First-principles data

TiN(100) (clean surface), MoOF4 adsorbed on a full inhibitor layer of bis(dimethylamino)dimethylsilane (bound by SiMe2(NMe2)2 → SiC4H12N* + C2H6N*; 1.1 per nm²), less one molecule per cell,, 1.78 nm² cell
functional: r²SCAN+rVV10
remark: its electronic state is in doubt
shortest fluorine–titanium distance, from the molecule to the surface: 2.00 Å
shortest molybdenum–nitrogen distance, from the molecule to the surface: 2.09 Å
z-position of the precursor Mo relative to the top heavy atom of the undisturbed layer: -0.9 Å
net Bader charge on the adsorbed molecule: -1.56 e